vdW-DF-cx gives the (100) face of NiAl2 in Immm, orthorhombic (7.8 Å film) (remark: doubtful: it includes the strain energy of another functional's geometry) a surface formation energy of 1.8 J/m^2.
DFT-LDA predicts that a neutral Ga interstitial in Ca2ZnGa3Al4 in P-4m2 (30-atom cell, from the pure elements) (remark: doubtful: it includes the strain energy of another functional's geometry) has an energy of formation of 1.6 eV.
HSE06+BSE gives Sr2SnPbH12 in R-3, rhombohedral a median optical transition energy of 4.950 eV.
PBEsol+D3(BJ) gives the (010) surface of LiCNS in Pnma (5.4 Å film) (remark: doubtful: the cells may differ in a second way, such as a distortion that only some of them made, so their differences needn't come from the stated change) a computed electronic band gap of 3.8 eV.
HSE06 hybrid DFT predicts that neutral antisite Ga on the Al sublattice (GaAl) (site 1 of 2) in InGa4Al2N7 in Cm, monoclinic (42-atom cell, from the pure elements) (remark: doubtful: it includes the strain energy of another functional's geometry) has an energy of formation of 1.8 eV.
HSE06 hybrid DFT gives the (100) face of Pd3AuIn in Cmcm, orthorhombic (4.6 Å film) a computed electronic band gap of 0.0 eV.
HSE06 hybrid DFT gives a C dopant on a N site (CN) (next to 4 Ga and 2 Sc) in Sc2Ga2AlN5 in C2/m, monoclinic (1 in 15) a computed largest eigenvalue gap in the neighborhood of the Fermi level of 2.407 eV and a computed energy gap between occupied and unoccupied states of 0.000 eV.
HSE12 predicts that the (11-20) face of IrZnIn2 in P6_3/mmc, hexagonal (11.1 Å film) has a vacuum work function of 4.4 eV.